compound	symmetry	system	theory	remark	surface energy γ [J m⁻²]	measured
VPtGa	I4mm, no. 107	(1 0 0) slab, 9.7 Å thick film	DFT-HSE06	doubtful: it includes the strain energy of another functional's geometry	2.0	-
MgAgCl₃	P-31m, no. 162	(10-10) slab, 5.7 Å thick film	N12	doubtful: it includes the strain energy of another functional's geometry	0.2	-
tungsten tetraboride	P6₃/mmc, no. 194	(10-10) slab, 10.2 Å thick film	SevenNet-l3i5 (machine-learned potential)	-	2.0	-
LaNiGa	P63/mmc	(11-20) surface, 4.3 Å film	DFT-r2SCAN	-	1.2	-
Hf4MnFe3	P4/mmm	(110) surface, 4.4 Å film	PBEsol+SOC	-	2.3	-
Hf₂NbCN₂	I4mm, no. 107	(1 1 0) slab, 11.2 Å thick film	PET-OMat-S (machine-learned potential)	-	1.2	-
Ti3VC2P2	P3m1	(11-20) surface, 4.7 Å film	PET-MAD-S 1.6 (machine-learned potential)	-	2.7	-
BaAu2GeTe4	I222	(010) surface, 15.9 Å film	DFT-r2SCAN	-	0.2	-
La₂RhSn₄	Amm2, no. 38	(1 1 0) slab, 8.1 Å thick film	DFT-PBEsol	-	1.0	-
indium monophosphide	P4₂/mnm, no. 136	(0 0 1) slab, 18.7 Å thick film	WC	doubtful: it includes the strain energy of another functional's geometry	0.7	InP (F-43m): surface energy 0.86 J/m² (single crystal, (110) face, indentation bend fracture)
Ba₃Ga₄Si₂	C2/m, no. 12	(1 1 0) slab, 16.2 Å thick film	DFT (LDA)	doubtful: it includes the strain energy of another functional's geometry	0.9	-
SrCuZn₃	Cmcm, no. 63	(1 0 0) slab, 6.0 Å thick film	r²SCAN+D3(BJ)	-	1.0	-
Cs2AuCuSe2	C2/m	(010) surface, 5.4 Å film	DFT-PBEsol	-	0.2	-
Ir₂In₅	C2/c, no. 15	(0 0 1) slab, 7.6 Å thick film	DFT-PBEsol	-	1.0	-
LaIrZn	P-6m2	(11-20) surface, 6.5 Å film	DFT-PBEsol	-	1.3	-
Rb₂PdSSe	Cmc2₁, no. 36	(1 0 0) slab, 7.4 Å thick film	PET-MAD-S 1.6 (machine-learned potential)	-	0.7	-